Simulation summary

Task: estimate the r2SCAN ΔSCF on r2SCAN+rVV10 geometries result for an O atom (bonded to C and Si) of intact adsorbed (3-aminopropyl)triethoxysilane on uncovered (0001) face of ruthenium (coverage 0.63 per nm²) (remark: not checked against measurements).
Answer: initial-state part of the O 1s shift (relative to O bonded to C and Si in gaseous APTES, after adding the adsorbate-free surface's work function) 2.55 eV

Q: What does r2SCAN ΔSCF on r2SCAN+rVV10 geometries give for an O atom (in C6H18N3O3Ti; bonded to 2 O) of the adsorbed product of the step O-Ti(NMe2)3* + O3 → O-Ti(NMe2)2(NMeCH2-OOOH)* (earlier: Ti(NMe2)4 binds at O-H and loses NMe2 as HNMe2) on hydroxylated anatase TiO2(001) surface (4.7 terminal OH/nm²) (coverage 0.78 per nm²) (remark: not checked against measurements; the real surface's full reconstruction is left out; the product may have lower forms)?
A: The initial-state part of the O 1s shift (relative to O bonded to 2 O in gaseous O3) is -4.27 eV.

Task: estimate the PBEsol ΔSCF on HSE06 geometries result for an O atom (bonded to 3 Si at 1.80 to 1.90 Å; 2.6 Å from the defect's centre; 0.4 Å into the 4H-SiC from the interface at the C face (000-1) of 4H-SiC) at a Si vacancy (charge +1; spin moment 1 μB; 1.4 Å into the 4H-SiC from the interface at the C face (000-1) of 4H-SiC) in a stack of SiO2 on the {0001} faces of 4H-SiC (remark: atoms' shifts narrowly missed their lab check; one small model of the interface; atoms move off their sites).
Answer: initial-state part of the O 1s shift (relative to the same atom without the defect) 2.12 eV and final-state (screening) part of the O 1s shift (relative to the same atom without the defect) -0.47 eV

Task: estimate the r2SCAN ΔSCF on r2SCAN+rVV10 geometries result for a surface O atom (bonded to Si, and to Sb of the adsorbate; accepting an H bond from O; 0.7 Å below the adsorbate-free surface's top heavy atom; one of 2 alike) beside the adsorbed product of the step O-H* + O-Sb(NMe2)2* → (O)2Sb(NMe2)* + HNMe2 (earlier: Sb(NMe2)3 binds at O-H and loses NMe2 as HNMe2) on OH-terminated amorphous SiO2 (4.1 OH nm⁻²) (coverage 0.69 per nm²) (remark: its lab check passed, but had no case like this; one small patch, and a learned potential made the glass; the surface is metastable, as it has a lower form; the product may have lower forms).
Answer: initial-state part of the O 1s shift (relative to the substrate's own line) -0.70 eV

Q: What does r2SCAN ΔSCF on r2SCAN+rVV10 geometries give for a surface O atom (bonded to 3 La, and to Zr of the adsorbate; 0.9 Å below the adsorbate-free surface's top heavy atom) beside the adsorbed product of the step O-H* + ZrCl4 → O-ZrCl3* + HCl on hydroxylated hexagonal La2O3(0001) with a surface OH concentration of 10.0 × 10¹⁴ cm⁻² (coverage 0.83 per nm²) (remark: its lab check passed, but had no case like this; one of several forms of this termination; the surface is metastable, as it has a lower form; the substrate's O line converged slowly; the product may have lower forms)?
A: The initial-state part of the O 1s shift (relative to the substrate's own line) is 0.81 eV.

Task: estimate the PBEsol ΔSCF on HSE06 geometries result for an O atom (bonded to 3 Hf at 2.04 to 2.16 Å; 5.1 Å from the defect's centre; 5.8 Å into the amorphous HfO2 from the other interface) at an O vacancy (charge -2; spin moment 2 μB; 5.1 Å into the amorphous HfO2 from the interface) in a stack of amorphous HfO2 on amorphous Al2O3 (remark: atoms' shifts narrowly missed their lab check; one small model of the interface; includes a wider rearrangement of the stack).
Answer: initial-state part of the O 1s shift (relative to the same atom without the defect) -0.27 eV and final-state (screening) part of the O 1s shift (relative to the same atom without the defect) -0.04 eV

Task: estimate the r2SCAN ΔSCF on r2SCAN+rVV10 geometries result for a surface O atom (bonded to 2 Hf, and to Br of the adsorbate; 0.1 Å above the adsorbate-free surface's top heavy atom) beside reacted Br2 (split into Br (on Hf) and Br (on O)) on bare m-HfO2(-111) surface (coverage 0.76 per nm²) (remark: its lab check passed, but had no case like this; other products may be lower).
Answer: initial-state part of the O 1s shift (relative to the substrate's own line) 1.34 eV

Q: What does PBEsol ΔSCF on HSE06 geometries give for an O atom (bonded to 2 Ge at 1.73 to 1.79 Å with an angle of 136°; 3.6 Å from the defect's centre; 0.5 Å into the amorphous GeO2 from the interface) at a Ge dangling bond (backed by three Ge) (charge 0; spin moment 1 μB; 1.0 Å into the Ge from the interface) in a stack of (111)Ge/GeO2 structure (remark: atoms' shifts narrowly missed their lab check; one small model of the interface)?
A: The initial-state part of the O 1s shift (relative to the mean line inside the amorphous GeO2 without the defect) is -0.15 eV and the final-state (screening) part of the O 1s shift (relative to the mean line inside the amorphous GeO2 without the defect) is -0.75 eV.